| Formula | System | Method | Nearest-neighbour Br–Mo distance, charge state 0 [Å] | Br off-site displacement, q = 0 [Å] | Nearest-neighbour Br–Mo distance, charge state -1 [Å] | Br off-site displacement, q = -1 [Å] |
|---|---|---|---|---|---|---|
| 3R-molybdenum disulphide | Br_S, on the 3a site with 3 Mo neighbours at a mean 2.40 Å | DD-RSH-CAM | 2.59 | 0.31 | 2.69 | 0.35 |